First-principles data

amorphous HfO2 slab terminated by 6.7 F per nm², reaction F* + HfCl4 → Cl* + HfFCl3 at a full inhibitor layer of aniline (bound by aniline → aniline*; 3.3 per nm²), 10 Pa gas pressure, 1.19 nm² cell
functional: transition-state theory on r²SCAN+rVV10
remark: not checked against measurements; from a constrained structure, not a true saddle; one patch of a glass that a learned potential made; the slab has a lower form; the top may be a constrained point on the way into the layer; with estimated vibrations
log10 of the forward prefactor in s⁻¹ at 250 °C, with the adsorbed state as the initial state: 11.6
log10(k_rev/s⁻¹) at 250 °C: 7.6
log10 of the reaction probability at 250 °C: -5.1

pristine W(110), tetrakis(dimethylamido)hafnium adsorbed on a full inhibitor layer of pentanenitrile (bound by BuCN → C5H8N* + ½ H2; 2.7 per nm²), less one molecule per cell,, 10 Pa gas pressure, 1.48 nm² cell
functional: transition-state theory on optB88-vdW//r²SCAN+rVV10
remark: not checked against measurements; its electronic state is in doubt; with estimated vibrations
base-10 logarithm of the equilibrium fractional coverage of the intact adsorbate at 250 °C, without reactions: -4.6

TiN(111) surface with a full O monolayer at bulk-continuation N sites, one in three O present as O-H, bis(ethylcyclopentadienyl)ruthenium adsorbed on a full inhibitor layer of 3-hexyne (bound by hexyne + H* → C6H11*; 3.1 per nm²), less one molecule per cell,, slab cell with a surface area of 1.62 nm²
functional: optB88-vdW//r²SCAN+rVV10
remark: not checked against measurements
molecular ΔE_ads (negative for binding): -0.75 eV